a-Hf-Al-La-O (cation ratio Hf:Al:La = 83:11:6) by r²SCAN+rVV10 (remark: a learned potential made the glass) -> mass per unit volume 8.737 g cm⁻³, modulus of elasticity in tension 138 GPa, average cation coordination number 6.30, bond length (mean) 2.111 Å, energy of formation -3.69 eV atom⁻¹
amorphous Co-B-Fe alloy (26 at.% B and 15 at.% Fe, balance Co) by r2SCAN (remark: a learned potential made the glass) -> mass per unit volume 8.006 g cm⁻³, average coordination number 12.1, bond length (mean) 2.386 Å, energy of formation -0.0142 eV atom⁻¹
a-Nb-Ta-O (cation ratio Nb:Ta = 59:41) by r²SCAN+rVV10 (remark: a learned potential made the glass) -> mass per unit volume 5.661 g cm⁻³, modulus of elasticity in tension 79.1 GPa, average cation coordination number 5.56, bond length (mean) 1.951 Å, energy of formation -2.92 eV atom⁻¹
amorphous zinc gallium aluminum tin oxide (Zn₀.₃₅Ga₀.₃₂Al₀.₂₂Sn₀.₁₁O₁.₃₈) by r²SCAN+rVV10 (remark: a learned potential made the glass) -> mass per unit volume 5.114 g cm⁻³, modulus of elasticity in tension 119 GPa, average cation coordination number 4.63, bond length (mean) 1.931 Å, energy of formation -2.12 eV atom⁻¹